Computed values

hybrid DFT (HSE06) gives Ba$_3$ZnCdSb$_4$ (Cm) a formation energy from the elements of -0.90 eV atom⁻¹.
hybrid DFT (HSE06) gives Ba$_2$NCl (R$\bar{3}$m) (remark: doubtful: it includes the strain energy of another functional's geometry) a formation energy from the elements of -1.42 eV atom⁻¹.